When a C_N-Si_B pair in hexagonal BN (at the measured lattice, charge +1, spin 1/2, about Cs symmetry, nucleus: C with 2 B at 1.51 Å and 1 Si at 1.74 Å, part of the defect and with the most spin) is calculated with r2SCAN on HSE06 geometries, the net spin on the atom (in its Voronoi cell) is 0.641 electrons.
When an In_Si-Pt_Si pair in Si (charge 0, spin 1/2, about Cs symmetry, nucleus: Si with 4 Si at 2.35 to 2.36 Å, 3.76 Å from the atom with the most spin, mean of 2 alike) is calculated with PBEsol on HSE06 geometries, the net spin on the atom (in its Voronoi cell) is 0.025 electrons.